ωB97M-V//ωB97X-D3(BJ) gives H-atom loss on electron ionization of gaseous AlH(PH₃) (products: Al(PH₃)⁺ + H + 2 e⁻) (remark: not checked against measurements) a 0 K thermochemical limit for the reaction of 8.24 eV.